BaVF4 [Cmcm] was studied in r²SCAN+U shifted to the HSE06 gap, where its photon energy at which the direct absorption coefficient reaches 1 μm⁻¹ equals 4.59 eV, its calculated absorption onset relative to the band gap equals 1.04 eV, its photon energy at which the direct absorption coefficient reaches 10 μm⁻¹ equals 9.14 eV, its α_dir(589 nm) equals 0.00 per μm and its ideal solar cell efficiency for a 0.5 μm thick absorber with direct absorption only equals 0.0 %.